Within DFT-LDA, the (11-20) surface of CdGeP2 (R3m) (8.0 Å film) is found to have an ionization potential of 5.24 eV.

The (0001) surface plane of CrSn2 intermetallic (P6422) (7.4 Å film) was studied in DFT (PBEsol), where its net moment equals 1.10 μB per atom.

Within DFT (PBEsol), titanium vanadium oxide (TiVO4) (P-421m) is found to have a volume of 10.0 Å³ per atom.

Within PET-MAD-S 1.6+D3(BJ) (machine-learned potential), InGaSSe (R3m) is found to have a lowest optical phonon at the zone centre (negative if imaginary) of 53.54 cm⁻¹.